CuScSnSe3 (P2_1/m) by r2SCAN meta-GGA -> computed volume deformation potential of the minimum direct band gap -0.42 eV, bulk modulus under hydrostatic loading 42.5 GPa
Ba5Nb3O3F20 (P6_3/m) by r2SCAN meta-GGA -> mean Ba Bader volume 23.2 Å3, mean Nb Bader volume 8.7 Å3, mean O Bader volume 16.8 Å3, mean F Bader volume 14.3 Å3
NiPd2Cu (P4/mmm) by r2SCAN meta-GGA -> nickel 3d occupation number per atom 8.7, occupied Ni 3d band center relative to the Fermi level -1.72 eV, palladium 4d occupation number per atom 9.4, occupied Pd 4d band center relative to the Fermi level -2.96 eV, copper 3d occupation number per atom 9.8, occupied Cu 3d band center relative to the Fermi level -2.29 eV
Sr2Pt3Ga4Sn (P-4m2) by r2SCAN meta-GGA -> average QTAIM charge of Sr 1.42 e, average QTAIM charge of Pt -1.36 e, average QTAIM charge of Ga 0.31 e, average QTAIM charge of Sn 0.00 e
CsK2Sb2Br9 (P-3m1) by r2SCAN+rVV10 -> nearest-neighbour bond length d(Sb–Br) 2.66 Å, nearest-neighbour bond length d(K–Br) 3.70 Å, nearest-neighbour bond length d(Cs–Br) 3.88 Å
Pb3O2(OH)Cl (Pmc21) by HSE06 hybrid DFT -> computed E_gap 3.06 eV
W2RuIr (Pmma) by r2SCAN meta-GGA -> plasma frequency 7.27 eV, rms band velocity at the Fermi level 6.42 ×10⁵ m/s, product of resistivity and mean free path 6.38 ×10⁻¹⁶ Ω m², minimum unscreened plasma frequency 6.64 eV, largest intraband plasma frequency 7.95 eV, figure of merit ρλ along the optimal transport axis 5.27 ×10⁻¹⁶ Ω m²
CsBe2(HPO4)(PO4) (P-1) by r2SCAN meta-GGA -> cesium 5p occupation number per atom 5.9, centre of gravity of the occupied Cs 5p states with respect to the top of the valence band -5.64 eV, hydrogen 1s occupation number per atom 0.4, centre of gravity of the occupied H 1s states with respect to the top of the valence band -7.71 eV, phosphorus 3p occupation number per atom 1.1, centre of gravity of the occupied P 3p states with respect to the top of the valence band -5.42 eV